Simulation summary

Formula, Space group, Case, Functional, Remark, Result
TiBe3, "R-3m, #166", -, PBE, -, volume 10.2 Å^3/atom
Al3O4F, "P-1, #2", (0001)-oriented surface, "HSE06, with the vacuum from r²SCAN+rVV10", -, ionization energy (HSE06) 10.03 eV; HSE06 electron affinity 1.76 eV
YInF6, "Amm2, #38", -, r2SCAN, -, crystal density 5.80 g/cm³
CsAuTiSe3, "Cmcm, #63", -, r²SCAN+rVV10, the magnetic order is undecided, max. atomic moment 0.14 Bohr magnetons; magnetization 0.01 T; modulus of the electron spin polarization P(EF) 49 %; energy gain of the FM state over the most stable alternative spin configuration 2.2 meV per magnetic atom